DFT results

Calculations on a (11-20) slab of trigonal Cs2H6Si in P-3m1, trigonal (5.7 Å film) with HSE06 yield a surface energy of 0.3 J/m².

Calculations on Nb2Mo2S3Se5 in P3m1 with r2SCAN+rVV10 yield an electronic density of states near the Fermi level (within about 0.4 eV) of 0.411 states/eV per atom.

With r2SCAN, we obtain for Fe substituting for Hf (15-fold site) in Hf5Si3 in P63/mcm (1 in 20) an electronic density of states near the Fermi level (within about 0.4 eV) of 0.474 states/eV per atom, a DOS spin polarization near EF of -4.67 %, a total spin moment per cell of 3.204 μB and a maximum local spin moment of 3.046 μB.

Calculations on the (110) surface of Nb2VW in Fm-3m (6.7 Å film) with PBEsol yield an electron work function of 4.8 eV.

With PBEsol, we obtain for rhombohedral AgAl6 in R-3m, rhombohedral a softest optical mode frequency at q = 0 (negative if unstable) of 55.79 cm⁻¹.

Calculations on MgV4AlC2 in P-6m2 with HSE06 yield a calculated electronic band gap of 0.0 eV.

Calculations on cubic Ba4Cd3Mg in Im-3m, cubic with HSE06 yield an average volume per atom of 40 Å³/atom.

With TASK, we obtain for the (0001) surface of Sr3As2 in P-3m1 (20.2 Å film) an EA of 0.8 eV.

With HSE06, we obtain for a substitutional As impurity at the Se site (AsSe) (next to 1 Be) in monoclinic BeMgSe2 in Cm, monoclinic (1 in 24) a length of lattice vector a of 12.94 Å, a b lattice parameter of 3.835 Å, a cell parameter along the c axis of 6.957 Å, a mean nearest-neighbor distance dNN of the dopant site of 2.204 Å and a volume change per atom of 0.082 %.

Calculations on hexagonal Mg3YZn3 in P63/m, hexagonal with LDA (remark: doubtful: it includes the strain energy of another functional's geometry) yield a formation energy per atom of -0.2 eV per atom.

Calculations on a (010) slab of monoclinic AlGa2P3 in Cc, monoclinic (17.3 Å film) with HSEsol yield a calculated electronic band gap of 1.7 eV.

With PBEsol, we obtain for YbP in Fm-3m an electronic density of states near the Fermi level (within about 0.4 eV) of 4.873 states/eV per atom.

Calculations on a neutral Mg antisite on the Zn site (MgZn) in monoclinic Mg2N2Zn in C2/m, monoclinic (40-atom cell) with HSE06 yield a calculated largest spacing between adjacent energy levels near the Fermi level of 1.667 eV and a calculated HOMO-LUMO energy gap ΔEHL of 1.667 eV.

Calculations on Ru substituting for Zr in monoclinic ZrO2 in P21/c (25% Ru) with r2SCAN+SOC yield a total spin moment per cell of 1.992 μB, a maximum local spin moment of 1.512 μB and a maximum absolute local orbital moment of 0.037 μB.

With PBEsol, we obtain for a substitutional I impurity at the Se site (ISe) in tetragonal Se4Ti5 in I4/m, tetragonal (1 in 12) an electronic density of states near the Fermi level (within about 0.4 eV) of 0.717 states/eV per atom.

With r2SCAN, we obtain for Mg substituting for Sc (site 2 of 2) in YSc2GaN4 in Pm (1 in 8) a substitution energy E_sub of 3.8 eV.

With LDA, we obtain for a substitutional W impurity at the Cd site (WCd) in cinnabar CdTe (1 in 12) (remark: doubtful: the moment doesn't fit the electron count, so bands are partly filled on this k-mesh) a total spin moment per cell of 1.889 μB and a maximum local spin moment of 1.113 μB.

With PBEsol, we obtain for a (010) slab of monoclinic Fe4NiPd3 in C2/m, monoclinic (5.4 Å film) a surface energy of 2.2 J/m².

With PBEsol, we obtain for a substitutional Li impurity at the Mg site (LiMg) (next to 2 Au, 8 Mg and 2 Pd) in orthorhombic Au2Mg8Pd in Immm, orthorhombic (1 in 32) a substitution energy E_sub of -0.2 eV.

With PBEsol, we obtain for diamond cubic Sn an electronic density of states near the Fermi level (within about 0.2 eV) of 0.070 states/eV per atom.

Calculations on monoclinic Au2Ca3In8Ir2Sr in Cm, monoclinic with PET-OMat-S (machine-learned potential) yield a formation energy per atom of -0.5 eV per atom.

With r2SCAN, we obtain for a substitutional In impurity at the Ga site (InGa) in tetragonal GaMg5Sn in P4/mmm, tetragonal (1 in 8) a substitution energy E_sub of 0.3 eV.

Calculations on tetragonal AlGaHf in P4/nmm, tetragonal with r2SCAN yield an electronic density of states near the Fermi level (within about 0.4 eV) of 0.379 states/eV per atom.

Calculations on a neutral vacancy on the N sublattice (VN) in AlHf2N MAX phase (32-atom cell) with r2SCAN yield an average displacement of first-nearest-neighbor atoms away from the defect site of 0.042 Å and a maximum host-atom displacement Δr_max of 0.044 Å.